| formula | symmetry | system | method | remark | result |
|---|---|---|---|---|---|
| non-crystalline SiO$_2$ with 4.1 surface OH per nm² | - | reaction O-SiH(NMe2)2* + H2O → O-SiH(NMe2)(OH)* + HNMe2 (co-reactant's ligand exchange; following O-H* + SiH(NMe2)3 → O-SiH(NMe2)2* + HNMe2; the grafted Si is bonded to one O of the surface), 1.45 nm² simulation cell | ωB97M-V//r²SCAN+rVV10 with a CCSD(T) cluster correction | r2SCAN+rVV10 missed its lab check on barriers; a higher saddle may lie on the way; one patch of a glass that a learned potential made; the by-product is still bonded | reverse reaction barrier relative to the adsorbed product state 0.46 eV |
| the reaction C2* → 2 C* on Rh(211) | - | - | harmonic transition-state theory on optB88-vdW//rev-vdW-DF2 | the same calculation in rev-vdW-DF2 missed its lab check on barriers | log10 of the rate constant of the forward reaction in s⁻¹ at 200 °C -2.2; log10 of the rate constant of the forward reaction in s⁻¹ at 300 °C 0.4; log10 of the rate constant of the forward reaction in s⁻¹ at 400 °C 2.3; base-10 logarithm of the per-site reverse rate constant in s⁻¹ at 300 °C and unit coverages -3.4 |
| amorphous indium zinc oxide with an atomic In:Zn ratio of 1:1 | - | O atom (bonded to 2 In and 2 Zn; 2.96 Å from the defect) at interstitial H (charge -1; as H on metal; nearest metals In at 1.8 Å, In at 2.0 Å, In at 2.9 Å, In at 2.9 Å and In at 3.0 Å) | r2SCAN | not checked against measurements; a learned potential made the glass; usually not the lowest form at this charge; without the cell's charged background, about 0.2 eV higher per unit of positive charge; with the core hole its sign may differ | O 1s binding energy shift in the initial-state approximation, relative to the O mean in the pristine film 0.17 eV; defect-induced initial-state shift in the O 1s binding energy of the same atom -0.08 eV |
| amorphous InGaZnO$_4$ cooled from the melt at 3 K/ps | - | Ga atom (bonded to 5 O; 3.43 Å from the defect) at an O vacancy (charge 0; the missing O was bonded to 3 In; nearest metals In at 1.9 Å, In at 2.0 Å, In at 2.1 Å, Zn at 2.9 Å and Ga at 3.4 Å) | HSE06 on r²SCAN geometries | such values missed their lab check; a learned potential made the glass | quadrupole interaction constant C_Q of the ⁷¹Ga nucleus -21.8 MHz |
| a stack of amorphous ZrO2 between TiN(001) electrodes with 5.2 more O per nm² | - | interface 2 | r2SCAN | one small model of the interface; the same calculation in HSE06 failed its lab check on electron barriers | hole barrier height from the Fermi level to the oxide VBM 2.38 eV |
| bare AlN(10-10) | - | C atom (bonded to H, 2 C and Ru; one of 5 alike) of intact adsorbed RuCp2, coverage 1.08 per nm² | PBEsol ΔSCF on r²SCAN+rVV10 geometries | its lab check passed, but had no case like this; partly dissociated, with a bond stretched by over 18% | C 1s core-electron binding energy (CEBE) from the adsorbate-free substrate's vacuum level on a scale anchored to one measured line 290.77 eV |
| silicon-I | - | defect pair of a H interstitial and a substitutional Pt atom, charge -1, C1 but nearly Cs symmetry, local vibrational mode: the 3rd highest of 3, a bend or wag of H across its bond to Pt | r2SCAN | the ground state's spin is unsure | harmonic frequency 578 cm-1; harmonic mode frequency ω (64-site supercell, Brillouin zone sampled at one point) 609 cm-1; harmonic vibrational wavenumber with ³⁰Si substituted for ²⁸Si at one nearby Si atom 577 cm-1 |
| gas-phase reaction Al2(C2H5)6 → 2 Al(C2H5)3 | - | - | r²SCAN+rVV10//PBE0-D3(BJ) | not checked against measurements | dissociation enthalpy (T = 298 K) 103.8 kJ mol⁻¹ |
| the reaction CNC(CH3)NC* → CNC(CH2)NC* + H* on Ru(0001) | - | - | r²SCAN+rVV10//rev-vdW-DF2 | the same calculation in rev-vdW-DF2 missed its lab check | transition-state energy relative to the adsorbed reactant 0.68 eV |
| beta-silicon nitride | P6$_3$/m, no. 176 | Rh at the Si position, N↑ − N↓ equivalent to 0 μB at q = -3 and 1 μB at q = -4 | r2SCAN | one charge is never the lowest (negative U); the spin is unsure; an unsure charge correction; such values missed their lab check | E(q = -3, R$_{eq}$ of q = -4) − E(q = -3, R$_{eq}$ of q = -3) 1.05 eV; S$_{HR}$ in charge state -3, from the geometry of charge state -4 29; 1D effective phonon energy ħΩ, charge -3, -3/-4 CCD 31 meV; E(q = -4, R$_{eq}$ of q = -3) − E(q = -4, R$_{eq}$ of q = -4) 0.94 eV; S$_{HR}$ in charge state -4, from the geometry of charge state -3 28; 1D effective phonon energy ħΩ, charge -4, -3/-4 CCD 28 meV |
| reaction Ni(iPr-dad)2* → Ni(iPr-dad)* + iPr-dad* on Ni/Si-terminated NiSi(111) | - | iPr-dad: 1,4-diisopropyl-1,4-diazabutadiene | r²SCAN+rVV10//rev-vdW-DF2 | the same calculation in rev-vdW-DF2 missed its lab check; the path may rise further; only an estimate, as no saddle converged | transition-state energy relative to the adsorbed reactant 0.29 eV; energy of the activated complex relative to the reactant in the gas phase -1.81 eV |
| a free-standing (101) film of 8 cation layers cut from polar orthorhombic (Pca21) Hf0.5Zr0.5O2 | - | polar axis c, Hf and Zr in alternate planes, with 2 × (OH⁻ added on the positive face and H⁺ added on the negative face) per 37 Å² cell | r²SCAN+rVV10 | not checked against measurements; it may have no barrier to the lower form; only metastable | ECoN in cation layer 1 (numbered from the positive face of the polarization) 5.0; ECoN in cation layer 2 (numbered from the positive face of the polarization) 6.5; ECoN in cation layer 3 (numbered from the positive face of the polarization) 7.0; ECoN in cation layer 4 (numbered from the positive face of the polarization) 6.8; ECoN in cation layer 5 (numbered from the positive face of the polarization) 6.6; ECoN in cation layer 6 (numbered from the positive face of the polarization) 6.8 |
| amorphous HfO2 on amorphous InGa3Zn2O8 | - | Zn atom (bonded to 2 O at 1.91 to 1.98 Å and 1 In at 2.76 Å; 1.6 Å from the defect's centre; 3.3 Å into the amorphous InGa3Zn2O8 from the interface) at an O vacancy (charge 0; 2.5 Å into the amorphous InGa3Zn2O8 from the interface) in a stack | r²SCAN ΔSCF on HSE06 geometries | atoms' shifts narrowly missed their lab check; one small model of the interface | ΔBE(Zn 2p) vs. the interior mean of defect-free amorphous InGa$_3$Zn$_2$O$_8$ 0.22 eV |
| non-crystalline HfO$_2$ with 6.7 surface OH groups per square nanometer | - | reaction O-H* + Hf(NMe2)4 → O-Hf(NMe2)3* + HNMe2 (Hf(NMe2)4 = tetrakis(dimethylamido)hafnium) at a full inhibitor layer of pyrrole (bound by pyrrole + OH* → C4H4N* + H2O; 3.3 per nm²), less one molecule per cell,, 1.19 nm² periodic slab model | r²SCAN+rVV10 | not checked against measurements; one patch of a glass that a learned potential made | final-state energy with products adsorbed, relative to reactants at infinite separation -2.44 eV; reaction energy to the fully separated products, referenced to the separated reactants -0.99 eV |
| splitting of adsorbed MoOBr$_3$ into adsorbed MoOBr$_2$ and one bromine adatom on the silicon-terminated (10$\bar{1}$1) plane of hexagonal MoSi$_2$ | - | - | optB88-vdW//rev-vdW-DF2 | the same calculation in rev-vdW-DF2 missed its lab check; the surface itself rearranges; no saddle, as the path falls straight to the products; the top lies below the separated reactants or products | forward barrier on the proposed reaction coordinate, measured from the adsorbed reactant -0.06 eV |
| electron ionization of gaseous HNO$_3$ with neutral loss of NO$_2$ to leave OH⁺ and 2 free electrons | - | parent molecule: nitric acid | PBE0-D3(BJ)//ωB97X-D3(BJ) | - | reaction threshold energy from thermochemistry at 0 K 15.03 eV |
| α-Al2O3 | R-3c | C on O's site next to N on O's site, charge +1, spin 1, about C1 symmetry, nucleus: Al with 4 O at 1.75 to 2.18 Å, 1 N at 1.90 Å and 1 C at 2.02 Å, 2.02 Å from the atom with the most spin | PBEsol on HSE06 geometries | the ground state is unsure | ∫(ρ↑ − ρ↓) dV over the atom's Voronoi cell 0.066 electrons |
| individual Mo ad-atom on Mo(110) whose topmost layer has one in four atoms replaced by Ge | - | - | PBEsol | the same calculation in r2SCAN+rVV10 missed its lab check on metal adatoms; the added element's arrangement is assumed | E$_{ad}$, free-atom reference (negative for exothermic adsorption) -5.205 eV |
| aqueous-phase reaction between HCl and Zr(OH)$_3$(NHZr(OH)$_3$) producing Zr(OH)$_3$(NH$_2$) and ZrCl(OH)$_3$ | - | 1 molar in pure water, molecules treated as undissociated, explicit solvent omitted | ωB97M-V/SMD//B3LYP-D4 | checked against only a few measurements | free energy of reaction ΔG$_r$ (T = 25 °C) -116.0 kJ mol⁻¹; electronic energy of reaction -109.5 kJ mol⁻¹ |
| gas-phase dissociation AlMeBr → AlBr + CH3 | - | - | ωB97M-V//ωB97X-D3(BJ) | not checked against measurements | bond dissociation energy (BDE) at 0 K 1.34 eV |
| a parallel bilayer of BN sliding from Ab Bc to Ab Ca stacking | - | under a vertical pressure of 0.5 GPa, sites lettered from the bottom, anions in capitals | optB86b-vdW | not checked against measurements; sensitive to the choice of valence shells | energy barrier for interlayer sliding 5.07 meV per unit cell; sliding barrier per area ΔE/A 0.928 meV/Å²; maximum shear stress along the interlayer sliding path 319 MPa |
| Si-doped antipolar orthorhombic Pbca Hf$_{0.5}$Zr$_{0.5}$O$_2$ with 6.25% of the cation sites occupied by Si | - | on a (001) polar-phase template at +2% epitaxial strain, in its own energetically favored orientation, one Hf$_{15}$Zr$_{15}$Si$_2$O$_{64}$ quasirandom configuration | r²SCAN+rVV10 | - | cell volume per cation 34.00 Å^3; mean of the two in-plane normal stresses (positive in tension) 7.7 GPa |
| product complex of the gas-phase oxygen transfer MoO2Br2 + CO → MoOBr2 + CO2 | - | total electron spin 0 | PW6B95-D3(BJ)//ωB97X-D3(BJ) | not checked against measurements; spin-contaminated | ΔH_298 with respect to the isolated reactants 39.6 kJ mol⁻¹ |
| dissociative electron ionisation of an isolated MoCl molecule into Mo⁺, neutral Cl and 2 outgoing electrons | - | - | PBE0-D3(BJ)//ωB97X-D3(BJ) | not checked against measurements | reaction threshold energy from thermochemistry at 0 K 10.94 eV |
| the intermediate in the aqueous oxidation of the Si-H bond of Si(SiH3)(PH2)(OH)-H (a cluster model of silicon with phosphorus) by H2O2 | - | 3 further explicit waters, etchant at 1 mol/L, multistep oxidation; at this point: adduct | B3LYP-D4/C-PCM | - | Si–H(leaving group) distance 1.539 Å |
| gaseous SnMe3(tBu) | - | - | PBE0-D3(BJ) | - | dipole moment 0.05 D; energy of the highest occupied molecular orbital -6.70 eV; calculated HOMO–LUMO gap 6.34 eV; E$_{ZPVE}$ 599.3 kJ mol⁻¹; S°_298 487 J/(mol K); wavenumber of the strongest IR-active mode in the harmonic approximation 3002 cm-1 |
| gaseous GaF3(SMe2) | - | name: (dimethyl sulfide)trifluorogallium | PBE0-D3(BJ)//ωB97X-D3(BJ) | not checked against measurements | ionisation energy (vertical) 10.87 eV; adiabatic ionization energy (cation is a weakly bound complex of fragments) 9.48 eV; adiabatic EA with the anion optimized to a complex of weakly interacting fragments 1.09 eV; vertical electron detachment energy of the weakly bound anionic fragment complex 4.73 eV |
| gallium dangling bond back-bonded to three nitrogen atoms near the interface of HfO$_2$ with the (0001) surface of GaN | - | 0.7 Å into the GaN from interface 1, the Ga face, (0001), of GaN against HfO2, total charge +1, reaction: Ga-H + H on an anion → bare Ga + H2 | r2SCAN | one path at one site in one model; only H's modes are counted; not checked against measurements | zero-point vibrational energy (ZPVE) correction to the forward barrier height, with H -0.142 eV; ZPE correction to E$_a$,fwd with D in place of H -0.100 eV; ΔE$_{ZPE}$,rev (H) -0.018 eV; ΔE$_{ZPE}$,rev (D) -0.013 eV; ΔZPE of reaction for H -0.123 eV; ZPE correction to the reaction energy (D) -0.087 eV |
| amorphous In-Ga-Zn oxide (In:Ga:Zn = 4:1:1) | - | O atom (bonded to 3 In and 1 Zn; 2.68 Å from the defect) at interstitial H (charge -1; as a hydroxyl; nearest metals In at 2.3 Å, Zn at 2.4 Å, In at 2.6 Å, In at 2.7 Å and In at 3.4 Å) | r2SCAN | such values missed their lab check; a learned potential made the glass; it may ionize in a larger cell; metals trap two of the electrons, and in HSE06 such forms are almost never as stable as charge +1; includes a lasting rearrangement of the glass | ¹⁷O NMR quadrupolar coupling parameter C_Q 2.43 MHz; EFG tensor asymmetry 0.70 |
| amorphous InGaZnO_x (In/Ga/Zn molar ratio 3/1/1) | - | metal atom (of those within 4 Å) whose 1s level changes most at an O vacancy (charge +2) | r²SCAN ΔSCF | not checked against measurements; a learned potential made the glass; without the cell's charged background, about 0.2 eV higher per unit of positive charge; some sites include a lasting rearrangement of the glass | mean Zn 2p core-level binding-energy shift over 5 Zn sites (relative to the Zn mean in the defect-free film) 0.64 eV; minimum Zn 2p core-level binding-energy shift over 5 Zn sites (relative to the Zn mean in the defect-free film) 0.41 eV; shift in Zn 2p core-electron binding energy (ΔCEBE) from the Zn average of the film without defects, maximum of 5 zinc sites 0.99 eV |
| SiCl$_3$N(CH$_3$)$_2$_ads → SiCl$_2$N(CH$_3$)$_2$_ads + Cl_ads on silicon-terminated tetragonal WSi$_2$(112) | - | - | r²SCAN+rVV10//rev-vdW-DF2 | not checked against measurements | Δ$_r$E for separately adsorbed species -1.61 eV |
| gaseous GeCl3(NC4H8) | - | name: trichloro(pyrrolidino)germane | ωB97X-D3(BJ) | - | center-to-ligand d$_{min}$(Ge–Cl) 2.118 Å; longest Ge(center)–Cl(ligand) distance 2.137 Å; distance between the germanium and nitrogen atoms 1.793 Å; minimum Cl-Ge-Cl angle 107 degrees; widest Cl–Ge–Cl angle 110 degrees; smallest Cl–Ge–N valence angle 110 degrees |